Computed values

Er2NiS (space group R-3m), spin-orbit: if heavy / r²SCAN / logarithmic mean energy of the phonons that couple 5.52 meV / London penetration depth without defects in r2SCAN, with any correction for spin-orbit coupling 80 nm / coherence length without defects in r2SCAN, with any correction for spin-orbit coupling 111 nm / spread of the superconducting gap over the Fermi surface in r2SCAN, with any correction for spin-orbit coupling 52 % / product of λ and the phonons' mean square energy in r2SCAN, with any correction for spin-orbit coupling 79 meV²
Y6Al2N (space group Fm-3m) / GGA-PBEsol / logarithmic mean energy of the phonons that couple 18.5 meV / London penetration depth without defects 91 nm / coherence length without defects 991 nm / product of λ and the phonons' mean square energy 273 meV²
AgCd5 (space group Cm) / GGA-PBEsol / logarithmic mean energy of the phonons that couple 9.2 meV / product of λ and the phonons' mean square energy 30 meV²
Sr2Pd4As3 (space group I-4m2) / GGA-PBEsol / logarithmic mean energy of the phonons that couple 10.4 meV / London penetration depth without defects 70 nm / coherence length without defects 1268 nm / product of λ and the phonons' mean square energy 80 meV²
SrMg2Zn3 (space group P6/mmm), spin-orbit: if heavy / r²SCAN / logarithmic mean energy of the phonons that couple 9.1 meV / London penetration depth without defects in r2SCAN, with any correction for spin-orbit coupling 41 nm / coherence length without defects in r2SCAN, with any correction for spin-orbit coupling 386 nm / spread of the superconducting gap over the Fermi surface in r2SCAN, with any correction for spin-orbit coupling 74 % / product of λ and the phonons' mean square energy in r2SCAN, with any correction for spin-orbit coupling 106 meV²
Sc3MgN (space group Pm-3m) / GGA-PBEsol / logarithmic mean energy of the phonons that couple 20.4 meV / London penetration depth without defects 143 nm / coherence length without defects 83 nm / spread of the superconducting gap over the Fermi surface 28 % / product of λ and the phonons' mean square energy 312 meV²
Zr3Co3Ga (space group Cmcm) / GGA-PBEsol / logarithmic mean energy of the phonons that couple 16.0 meV / London penetration depth without defects 71 nm / coherence length without defects 283 nm / spread of the superconducting gap over the Fermi surface 36 % / product of λ and the phonons' mean square energy 165 meV²
Zr2Te3 (space group R-3) / GGA-PBEsol / logarithmic mean energy of the phonons that couple 9.7 meV / London penetration depth without defects 89 nm / coherence length without defects 743 nm / product of λ and the phonons' mean square energy 81 meV²
Sr3Cu2Si3 (space group Amm2) / GGA-PBEsol / logarithmic mean energy of the phonons that couple 14.6 meV / London penetration depth without defects 103 nm / coherence length without defects 157 nm / spread of the superconducting gap over the Fermi surface 51 % / product of λ and the phonons' mean square energy 221 meV²
Ni5Al6 (space group P-3m1), spin-orbit: if heavy / r²SCAN / logarithmic mean energy of the phonons that couple 20.2 meV / product of λ and the phonons' mean square energy in r2SCAN, with any correction for spin-orbit coupling 178 meV²
Pr12Ni6Ge (space group Im-3) / GGA-PBEsol / logarithmic mean energy of the phonons that couple 7.6 meV / London penetration depth without defects 128 nm / coherence length without defects 35 nm / spread of the superconducting gap over the Fermi surface 24 % / product of λ and the phonons' mean square energy 81 meV²
LaAuTl2 (space group I4/mmm) / GGA-PBEsol / logarithmic mean energy of the phonons that couple 5.6 meV / London penetration depth without defects 60 nm / coherence length without defects 170 nm / spread of the superconducting gap over the Fermi surface 26 % / product of λ and the phonons' mean square energy 45 meV²
La7Rh5 (space group C2/m) / GGA-PBEsol / logarithmic mean energy of the phonons that couple 7.0 meV / London penetration depth without defects 87 nm / coherence length without defects 630 nm / product of λ and the phonons' mean square energy 39 meV²
MnP-type PdSi (space group Pnma) / GGA-PBEsol / logarithmic mean energy of the phonons that couple 16.9 meV / product of λ and the phonons' mean square energy 165 meV²
NiP3 (space group Im-3) / GGA-PBEsol / logarithmic mean energy of the phonons that couple 33.8 meV / London penetration depth without defects 81 nm / coherence length without defects 216 nm / spread of the superconducting gap over the Fermi surface 43 % / product of λ and the phonons' mean square energy 680 meV²
C54 TiGe2 (space group Fddd) / GGA-PBEsol / logarithmic mean energy of the phonons that couple 20.9 meV / product of λ and the phonons' mean square energy 154 meV²